binary-encounter-Bethe (BEB) theory on G0W0 levels//ωB97X-D3(BJ) run on gaseous Ru(CO)(PH3), name: carbonyl(phosphine)ruthenium (remark: not checked against measurements; a ground state's spin is unsure) finished: kiz (Maxwellian, Te = 2 eV) = 1.7e-15 m³/s, kiz (Maxwellian, Te = 3 eV) = 8.5e-15 m³/s, kiz (Maxwellian, Te = 5 eV) = 3.7e-14 m³/s, kiz (Maxwellian, Te = 10 eV) = 1.4e-13 m³/s
LDA on rescaled PBEsol geometries run on Ir [Fm-3m, #225], ledge along [001] on the (110)-oriented surface, no reconstruction, monolayer-high, from the (430) vicinal surface with 9.5 Å wide terraces (remark: the same calculation in r2SCAN+rVV10 missed its lab check; not converged with the slab's thickness or the k-mesh) finished: formation energy per step-edge period = 318 meV, E_step per unit length = 83.1 meV/Å
harmonic transition-state theory on optB88-vdW//rev-vdW-DF2 run on Al(C2H5)3(ads) → Al(C2H5)2(ads) + C2H5(ads) on Al3Ta(110) (Al termination, I precoverage 5.0 nm⁻²), 1.4 nm² surface supercell (remark: the same calculation in rev-vdW-DF2 missed its lab check on clean surfaces' barriers; an adsorbed state may be short-lived; the saddle has no imaginary mode on a rigid slab; may be too fast, as any rise to the separated fragments isn't counted) finished: 200 °C forward rate constant, log10(k/s⁻¹) = 10.1, 300 °C forward rate constant, log10(k/s⁻¹) = 10.3, 400 °C forward rate constant, log10(k/s⁻¹) = 10.4
LAK on r²SCAN geometries run on amorphous In-Zn oxide (In:Zn = 5:1), O atom (bonded to 3 In and 1 Zn; 2.75 Å from the defect) at interstitial H (charge -1; as H on metal; nearest metals In at 1.9 Å, In at 2.0 Å, In at 2.8 Å, Zn at 3.0 Å and In at 3.2 Å) (remark: such values missed their lab check; a learned potential made the glass; usually not the lowest form at this charge; includes a lasting rearrangement of the glass) finished: ¹⁷O quadrupolar coupling constant C_Q = 2.19 MHz
optB88-vdW//rev-vdW-DF2 run on SiH3CH3(ads) → SiH2CH3(ads) + H(ads) on Me-amd-precovered (1.9 nm⁻²) Ni/Si-terminated NiSi(111), 1.54 nm² cell, Me-amd: N,N'-dimethylacetamidinate (remark: the same calculation in rev-vdW-DF2 missed its lab check on clean surfaces' barriers; the search may have missed a lower arrangement of the layer; the clean surface's cell may differ in width; it binds differently on the clean surface) finished: ETS(covered) − ETS(clean), both relative to the gas phase = 0.11 eV
HISS run on β-Ga2O3, Ca_Ga center, Ga site with 6 O ligands, mean bond length 2.00 Å, net spin moment 2 μB when the charge is +1 and 1 μB when it is 0, metastable geometry at charge 0 finished: configuration coordinate displacement ΔQ for the +1/0 transition = 2.92 amu^½ Å, largest shift in atomic position between the relaxed +1 and 0 charge states = 0.24 angstrom
PW6B95-D3(BJ)//ωB97X-D3(BJ) run on gas-phase proton-transfer reaction SiF(CH3)3 + HF → SiF2(CH3)2 + CH4 (remark: the same calculation in ωB97M-V missed its lab check on activation energies) finished: ΔH‡ (298 K, singlet path, vs. separated reactants) = 117.8 kJ/mol
HSE06 at r²SCAN's lattice run on B1 MgO, N_O–N_O complex, charge +4, C2v symmetry, local vibrational mode: the only one, mainly a stretch of N-N (remark: its lab check passed, but had no case like this) finished: ω_harm = 2303 cm^-1